r2SCAN+rVV10 run on clean (110) facet of W, reaction CH3S* + H2O → MeSH + OH* at a full inhibitor layer of methanethiol (bound by MeSH → CH3S* + ½ H2; 8.1 per nm²), 1.48 nm² supercell (remark: this method missed its lab check on layers' densities and losses; other bonds change too) finished: reaction energy (from the separated reactants to the separated products) = 0.71 eV
optB88-vdW//r2SCAN+rVV10 run on clean (0001) facet of Ru, reaction Ru(EtCp)2 → C14H17Ru* + H* (by C-H scission; Ru(EtCp)2 = bis(ethylcyclopentadienyl)ruthenium) at a full inhibitor layer of acetone (bound by acetone → C3H5O* + ½ H2; 4.4 per nm²), less one molecule per cell,, 1.57 nm² supercell (remark: not checked against measurements; the inhibitors move aside, over an unknown barrier) finished: reaction energy (from the separated reactants to the adsorbed products) = -0.72 eV
HSE06-D3(BJ)//r2SCAN+rVV10 run on (0001)-oriented 4H-SiC whose topmost Si atoms each carry one chemisorbed H, reaction Si-H* + Ru(PhEt)(Et-chd) → Si-Ru(PhEt)(Et-chd·H)* (Ru(PhEt)(Et-chd) = (1-ethyl-1,4-cyclohexadiene)(ethylbenzene)ruthenium), 0.98 nm² supercell (remark: not checked against measurements; on the hexagonally stacked one of this polytype's two terraces) finished: reaction energy (from the separated reactants to the adsorbed products, with the surface annealed) = 0.18 eV
rev-vdW-DF2//r2SCAN+rVV10 run on clean (111) facet of Cu, reaction [C6H6N]* + Ir(MeCp)(chd) → MeCp* + [C6H6N]Ir(chd) (Ir(MeCp)(chd) = (1,3-cyclohexadiene)(methylcyclopentadienyl)iridium) at a full inhibitor layer of aniline (bound by aniline → C6H6N* + ½ H2; 5.4 per nm²), less one molecule per cell,, 1.48 nm² supercell (remark: not checked against measurements) finished: reaction energy (from the separated reactants to the adsorbed products) = 1.13 eV, reaction energy (from the separated reactants to the separated products) = 2.31 eV
HSE06-D3(BJ)//r2SCAN+rVV10 run on OH-terminated amorphous SiO2 (4.1 OH nm⁻²), reaction [C6H5O3P]H* + Ru(EtCp)2 → [C6H5O3P]Ru(EtCp)* + EtCpH (Ru(EtCp)2 = bis(ethylcyclopentadienyl)ruthenium) at a full inhibitor layer of phenylphosphonic acid (bound by PhPO3H2 + OH* → PC6H6O3* + H2O; 3.4 per nm²), less one molecule per cell,, 1.45 nm² supercell (remark: not checked against measurements; one patch of a glass that a learned potential made; the slab has a lower form) finished: reaction energy (from the separated reactants to the adsorbed products) = 0.63 eV
r2SCAN+rVV10 run on distorted cubic TaN(100), bare, reaction C4H12NSi* → CH3* + C3H9NSi* at a full inhibitor layer of bis(dimethylamino)dimethylsilane (bound by SiMe2(NMe2)2 → SiC4H12N* + C2H6N*; 1.3 per nm²), 1.54 nm² supercell (remark: this method missed its lab check on layers' densities and losses; a structure isn't fully relaxed; its electronic state is in doubt; the ideal slab's distortion is peculiar to this cell; the products may lie far above their lowest places) finished: reaction energy (to the adsorbed products) = 0.35 eV
r2SCAN+rVV10 run on clean (0001) facet of Co, reaction C6H9* + H2 → hexyne + H* at a full inhibitor layer of 3-hexyne (bound by hexyne → C6H9* + ½ H2; 3.4 per nm²), 1.47 nm² supercell (remark: this method missed its lab check on layers' densities and losses) finished: reaction energy (from the separated reactants to the adsorbed products) = -0.97 eV, reaction energy (from the separated reactants to the separated products) = 0.91 eV, reaction energy (from the separated reactants to the separated products, with the surface annealed) = 0.75 eV, desorption energy of the gaseous product = 1.88 eV
ωB97M-V//r2SCAN+rVV10 run on OH-terminated amorphous HfO2 (6.7 OH nm⁻²), reaction [C2H2N3]* + HfCp(NMe2)3 → NMe2* + [C2H2N3]Hf(C5H5)(NMe2)2* (HfCp(NMe2)3 = (cyclopentadienyl)tris(dimethylamido)hafnium) at a full inhibitor layer of 1,2,4-triazole (bound by triazole + OH* → C2H2N3* + H2O; 4.2 per nm²), 1.19 nm² supercell (remark: not checked against measurements; one patch of a glass that a learned potential made) finished: reaction energy (from the separated reactants to the adsorbed products) = -0.65 eV